Calculated properties

Formula  Case  Theory  Remark  Static permittivity perpendicular to c (at fixed strain)  Static permittivity along c (at fixed strain)
gadolinium-doped wurtzite Al0.75Sc0.25N (2.08% of cation sites)  stress-free, Al35Sc12GdN48 SQS supercell, one configuration  PBEsol  -  9.80  13.06
wurtzite GaN with Hf on 12.5% of the cation sites and compensating vacancies on 4.17% of the cation sites  stress-free, one quasi-random Ga40Hf6N48 cell  r²SCAN+rVV10  not checked against measurements  10.07  14.98
wurtzite ZnO co-doped with Na (4.17% of cation sites) and Ga (4.17% of cation sites)  stress-free, Zn44Na2Ga2O48 SQS supercell, one configuration  HSE06  not checked against measurements  8.06  9.02
wurtzite Zn0.67Mg0.33O doped with La (12.5% of cation sites), charge-compensated by cation vacancies (6.25% of cation sites)  stress-free, Zn23Mg16La6O48 SQS supercell, one configuration  HSE06  not checked against measurements  9.69  11.88